Compound, System, Theory, Remark, Result
reaction IrF2(OH)(g) + e⁻ → IrF2(g) + OH⁺(g) + 2e⁻, -, CCSD(T)//ωB97X-D3(BJ), not checked against measurements, thermochemical threshold energy at 0 K 15.53 eV
SiO2 on Si3N4, added Na atom (bonded to 6 O at 2.37 to 2.73 Å; 2.9 Å into the amorphous SiO2 from the interface) at interstitial Na (charge +1; 2.9 Å into the amorphous SiO2 from the interface) in a stack, DFT-HSE06, one small model of the interface, intrinsic-atomic-orbital (IAO) charge of Na (ground state) 0.84 e
H interstitial in amorphous In-Ga-O (In:Ga = 1:2), "charge +1, as a hydroxyl whose O is bonded to Ga at 1.92 Å, In at 2.13 Å, with the next O 2.05 Å from H", DFT-r2SCAN, a learned potential made the glass; this method's wavenumbers just missed their lab check, harmonic O-H stretch wavenumber 3540 cm-1; O-H bond length 0.976 Å; Bader charge of H 0.62 e
"Ti_Si at the CoSi2(111) (Si-terminated)/TaN(0001) (WC-type, Ta-terminated) coincidence interface", "one solute atom per 0.86 nm², matched at 7:12 surface cells, rotated by 10.9°, TaN strained by -2.2% and -2.2%", DFT-r2SCAN, "this method missed its lab check; an idealized interface, with no sites tried inside the TaN; the conductor would break within itself first", Rice-Wang change in the work of separation per solute atom (negative if embrittling) (solute on the TaN fracture surface) 2.58 eV; change in the work of separation per area (solute on the TaN fracture surface) 0.48 J/m²